1. B2F14NiZn2 (space group R-3, no. 148), (0001) face: HSE06, as a correction to r²SCAN+rVV10 ionisation energy by HSE06 12.38 eV, electron affinity by HSE06 9.02 eV
2. Ge2Rh2Tm3 (space group Pbcm, no. 57), (210) face: DFT (r2SCAN) work function 3.6 eV
3. As3BaKMg3 (space group P4/nmm, no. 129): r²SCAN+rVV10 net magnetic moment 0.0 μB per atom
4. C4Th3Y (space group R-3m, no. 166), (01-15) face: DFT (r2SCAN) surface energy 1.2 J/m²
5. ordered Cd0.25Zn0.75P2 (space group C2, no. 5): r²SCAN+rVV10 formation energy -0.3 eV per atom
6. Ba2Na2Te3 (space group I213, no. 199): r²SCAN+rVV10 formation energy -1.5 eV per atom
7. Ba2Sr2Ni8V7MoO32 (space group C2): r²SCAN+U bulk modulus 100 GPa
8. BaO4Ru (space group P21/c, no. 14): r²SCAN, with faces that a learned potential relaxed and DFT didn't formation energy of a 5 nm particle, from slabs that a learned potential relaxed and DFT didn't -1.751 eV per atom
9. Cs3Sb4 (space group Cmcm, no. 63): DFT (r2SCAN) bulk modulus 11 GPa
10. BaMgO2 (space group P3121, no. 152): r²SCAN+U volume 17 Å³ per atom
11. NiZn3 (space group Pm-3m, no. 221), (221) face, treated as non-magnetic: DFT (r2SCAN) work function 4.5 eV
12. AlN2Ta (space group P63/mmc, no. 194): DFT (r2SCAN) volume 9 Å³ per atom
13. O11Sb3Tl3 (space group R-3, no. 148): DFT (r2SCAN) (remark: the magnetic order is undecided) largest atomic moment 0.31 μB, magnetisation 0.00 T
14. As2Ba3Cd2S2 (space group R-3m, no. 166), neutral vacant sulfur site (VS), S-rich: r²SCAN+rVV10 formation energy 5.0 eV
15. Cu6Ge4P12SSi6 (space group I-43m, no. 217): r²SCAN+rVV10 energy above competing phases 39 meV/atom
16. CuKS (space group Pnma, no. 62): hybrid DFT (HSE06) computed band gap 3.0 eV
17. GaGe3Sb3TeTi4 (space group P-4m2, no. 115), (001) face: RPBE adsorption energy of Cl by RPBE 0.44 eV
18. AlBeCaN4P (space group P31, no. 144): DD-r²SCANH computed band gap 5.8 eV
19. AlBiMg2Mo6O24 (space group Pc, no. 7): DFT (r2SCAN) volume 16 Å³ per atom
20. CuReO4 (copper(I) perrhenate) (space group Fd-3m, no. 227), (111) face: r²SCAN+U+rVV10 ionization potential 6.4 eV
21. Ca3CuAu6Ge4 (space group Imm2), (021) surface: DFT (r2SCAN) surface energy 0.9 J/m²
22. LaPrSn6 (space group Fm-3m, no. 225): DFT (r2SCAN) volume 27 Å³ per atom
23. As8Ni2Zr7 (space group Pm, no. 6): DFT (r2SCAN) volume 20 Å³ per atom
24. Mn2Ni3Sn2 (space group P-4m2, no. 115): DFT (r2SCAN) net magnetic moment 1.2 μB per atom
25. Br2Ca2ClFILi (space group P21/m, no. 11): r²SCAN+rVV10 bulk modulus 25 GPa
26. Cu3Mg2O6Sb (space group C2/m, no. 12): hybrid DFT (HSE06) computed least direct gap 2.50 eV, computed band gap with spin-orbit coupling 2.50 eV
27. B5O10TlZn (space group P21/c, no. 14): DFT (r2SCAN) density 5.05 g/cm³, energy above competing phases 53 meV/atom, cohesive energy 5.87 eV/atom
28. hexagonal rhenium diboride, (10-10) face: RPBE adsorption energy of O by RPBE -0.41 eV
29. Y2ScNi2 (space group R-3): DFT (r2SCAN) density 5.37 g/cm³, energy above competing phases 24 meV/atom, cohesive energy 4.63 eV/atom, states at Fermi level 0.96 per eV per atom
30. CaS12Sb4Y3 (space group Pm, no. 6): r²SCAN+rVV10 net magnetic moment 0.0 μB per atom
31. Sr2AlNbO6 (strontium aluminum niobate) (space group Fm-3m, no. 225): hybrid DFT (HSE06) formation energy -3.1 eV per atom
32. Cs8Zr3Ti12TaAsO35 (space group P1): DFT (r2SCAN) formation energy -3.0 eV per atom